Formula; Space group; System; Functional; Result
ordered Hf₀.₅Ti₀.₅NiCuGa; #115; neutral Hf_{Cu} defect, 32-atom cell; rev-vdW-DF2; N(E) within ~0.4 eV of EF 0.449 states/eV per atom
Ta₅B₂Ge; #69; Zr_{Ta} defect (4-fold site), 1 in 20; r2SCAN+SOC; N(E) within ~0.4 eV of EF 0.364 states/eV per atom
In₂Al₄As₃Sb₃; #1; P_{As} defect (next to 3 Al and 1 In), 1 in 6; HSE06; ΔE_sub 0.1 eV
Mo₈Cr; #139; (1 0 0) surface, 9.3 Å film; PBEsol; E_surf 3.4 J m-2